First-principles data

Within DFT (PBEsol), BaTiPt [P4/nmm] is found to have an elastic tensor component C33 of 53.33 GPa, an elastic tensor component C44 of 17.75 GPa, a ν_VRH of 0.323, a longitudinal sound speed in the polycrystalline material of 3.062 km/s, a S-wave velocity of the polycrystalline material of 1.566 km/s and a Debye temperature from elastic wave velocities of 178.4 K.